Calculated properties

## 1L GaSe on an Al (110) electrode
r2SCAN+rVV10 with HSE06 band edges results
remark: this method failed a lab check: a barrier's change between two contacts, against spectra
electron barrier: 0.639 eV
hole barrier: 2.349 eV

## ScAs/β-Ga2O3 (001) metal-semiconductor junction
r2SCAN with HSE06 band edges results
remark: this method failed its lab check
electron barrier: 0.09 eV
hole barrier: 4.10 eV

## Au3Cu/AlGaN2 (000-1) metal-semiconductor junction
r2SCAN with HSE06 band edges results
remark: this method failed its lab check
electron barrier: 3.46 eV
hole barrier: 0.72 eV

## Al2O3 (01−12) (corundum type) with a Ni (111) overlayer
r2SCAN+rVV10 with HSE06 band edges results
electron barrier: 4.29 eV
observed: Ni on Al2O3 (amorphous): Schottky barrier for electrons 3.5 eV (ALD film on (100) Si, not crystallized, internal photoemission)

## TaV2/CdTe (001) metal-semiconductor junction
r2SCAN with HSE06 band edges results
remark: this method failed its lab check
electron barrier: 0.49 eV
hole barrier: 0.75 eV

## CoPt (100)/cubic ZrO2 (110) interface
r2SCAN+rVV10 with HSE06 band edges results
remark: this method failed a lab check: a barrier's change between two metals on one substrate
electron barrier: 1.50 eV
hole barrier: 3.50 eV

## Ni3Sn4/AlN (0001) metal-semiconductor junction
r2SCAN with HSE06 band edges results
remark: this method failed its lab check
electron barrier: 2.49 eV
hole barrier: 3.11 eV

## HfRh3 on Si(001)
r2SCAN with HSE06 band edges results
remark: this method failed its lab check
electron barrier: 0.60 eV
hole barrier: 0.52 eV

## HfGa2/GaP (100) metal-semiconductor junction
r2SCAN with HSE06 band edges results
remark: this method failed its lab check
electron barrier: 0.93 eV
hole barrier: 1.31 eV

## Au(001) on SrMoO4(112) (scheelite structure)
r2SCAN+rVV10 with HSE06 band edges results
electron barrier: 1.70 eV

## La0.8Y0.2O1.09N0.27/InAs
r2SCAN with hybrid band edges results
remark: a learned potential made the glass; this method failed its lab check
electron barrier: 2.286 eV
hole barrier: 0.764 eV

## GdB2/β-Ga2O3 (001) metal-semiconductor junction
r2SCAN with HSE06 band edges results
remark: this method failed its lab check; 4f levels left out
electron barrier: -0.04 eV
hole barrier: 4.23 eV

## Pd4S (110)/AlSb (110) interface
r2SCAN+rVV10 with HSE06 band edges results
remark: this method failed a lab check: a barrier's change between two metals on one substrate
electron barrier: 1.02 eV
hole barrier: 0.53 eV

## NiSi/CdSe (10-10) metal-semiconductor junction
r2SCAN with HSE06 band edges results
remark: this method failed a lab check: a barrier's change between two contacts on one III–V crystal; this method failed a lab check: a barrier's change between two nitrides or other such compounds on Si or Ge
electron barrier: 0.12 eV
hole barrier: 1.30 eV

## Ti2C (100)/ScPdSb (100) interface
r2SCAN+rVV10 with HSE06 band edges results
remark: this method failed a lab check: a barrier's change between two metals on one substrate
electron barrier: 0.42 eV
hole barrier: -0.02 eV

## ScNi2/SiGe (110) metal-semiconductor junction
r2SCAN with HSE06 band edges results
remark: this method failed its lab check
electron barrier: 0.52 eV
hole barrier: 0.52 eV

## amorphous B0.9Ti0.1O1.55 on monolayer MoS2
r2SCAN with hybrid band edges results
remark: a learned potential made the glass; this method failed its lab check
electron barrier: 2.406 eV
hole barrier: 4.178 eV

## Yb3Si5/InAs (100) metal-semiconductor junction
r2SCAN with HSE06 band edges results
remark: this method failed a lab check: a barrier's change between two contacts on one III–V crystal; this method failed a lab check: a barrier's change between two nitrides or other such compounds on Si or Ge
electron barrier: -0.76 eV
hole barrier: 1.01 eV

## SiTe2 (01-11)/CaO (100) interface
r2SCAN+rVV10 with HSE06 band edges results
remark: this method failed a lab check: a barrier's change between two metals on one substrate
electron barrier: 4.46 eV
hole barrier: 0.86 eV

## PtBi on Si(110)
r2SCAN with HSE06 band edges results
remark: this method failed its lab check
electron barrier: 0.63 eV
hole barrier: 0.49 eV

## wolframite-structured ZnWO4 (010) with a Pt (111) overlayer
r2SCAN+rVV10 with HSE06 band edges results
electron barrier: 1.32 eV

## YGa2 (0001)/WSe2 (0001) interface
r2SCAN+rVV10 with HSE06 band edges results
remark: this method failed a lab check: a barrier's change between two metals on one substrate
electron barrier: 0.56 eV
hole barrier: 0.86 eV

## RhGa/BAs (001) metal-semiconductor junction
r2SCAN with HSE06 band edges results
remark: this method failed its lab check
electron barrier: 1.66 eV
hole barrier: 0.10 eV

## 1L MoSe2 on a TaSe2 electrode
r2SCAN+rVV10 with HSE06 band edges results
remark: this method failed a lab check: a barrier's change between two contacts, against spectra
electron barrier: 1.586 eV
hole barrier: 0.219 eV